Simulation summary

formula  symmetry  functional  remark  surface energy [J/m2]
CsHoTe₂(0001) slab  P6₃/mmc  r²SCAN+rVV10  may be polar  0.96
PbSnO₃(101̄1) slab  R3̄  r²SCAN+rVV10  -  0.44